* ZnAl (P63/mmc): r²SCAN average interband ε_2 from 800 to 2500 nm 91.6, volume-normalized absorption cross-section of a small spherical particle in water, averaged over λ = 700–1350 nm 1.1 μm² per μm³, volume-normalized absorption cross-section of a small spherical particle in water, averaged over λ = 400–700 nm 3.2 μm² per μm³